Calculated properties

When gaseous Mo(PhEt)(CO)2 (name: dicarbonyl(ethylbenzene)molybdenum) is calculated with binary-encounter-Bethe (BEB) theory on Hartree-Fock orbitals with an ωB97M-V threshold (remark: not checked against measurements; Hartree-Fock's electronic state may differ from DFT's), the peak total electron-impact ionization cross section is 28.8 Å² and the electron energy at the peak of the ionization cross section is 77 eV.
We ran binary-encounter-Bethe (BEB) theory on Hartree-Fock orbitals with an ωB97M-V threshold on gaseous Sn(allyl)2 (name: bis(allyl)tin) (remark: not checked against measurements) and found that its peak total electron-impact ionization cross section is 19.4 Å² and its electron energy at the peak of the ionization cross section is 66 eV.
We ran binary-encounter-Bethe (BEB) theory on Hartree-Fock orbitals with an ωB97M-V threshold on gaseous Mo(NCMe) (name: (acetonitrile)molybdenum) (remark: not checked against measurements; Hartree-Fock's electronic state may differ from DFT's) and found that its peak total electron-impact ionization cross section is 12.4 Å² and its electron energy at the peak of the ionization cross section is 70 eV.
When gaseous Si(iPr)Cl3 (name: trichloro(isopropyl)silane) is calculated with binary-encounter-Bethe (BEB) theory on Hartree-Fock orbitals with an ωB97M-V threshold (remark: not checked against measurements), the peak total electron-impact ionization cross section is 19.1 Å² and the electron energy at the peak of the ionization cross section is 73 eV.
We ran binary-encounter-Bethe (BEB) theory on Hartree-Fock orbitals with an ωB97M-V threshold on gaseous TaO(OH)3 (name: trihydroxooxotantalum) (remark: not checked against measurements; Hartree-Fock's electronic state may differ from DFT's) and found that its peak total electron-impact ionization cross section is 10.3 Å² and its electron energy at the peak of the ionization cross section is 96 eV.
We ran binary-encounter-Bethe (BEB) theory on Hartree-Fock orbitals with an ωB97M-V threshold on gaseous SiF(OH)2 (name: fluorodihydroxosilicon) (remark: not checked against measurements) and found that its peak total electron-impact ionization cross section is 6.77 Å² and its electron energy at the peak of the ionization cross section is 96 eV.
We ran binary-encounter-Bethe (BEB) theory on Hartree-Fock orbitals with an ωB97M-V threshold on gaseous TeBr (name: tellurium monobromide) (remark: not checked against measurements) and found that its peak total electron-impact ionization cross section is 9.27 Å² and its electron energy at the peak of the ionization cross section is 55 eV.
When gaseous 1,2,4,5-C6H2F4 (name: 1,2,4,5-tetrafluorobenzene) is calculated with binary-encounter-Bethe (BEB) theory on Hartree-Fock orbitals with an ωB97M-V threshold, the peak total electron-impact ionization cross section is 13.1 Å².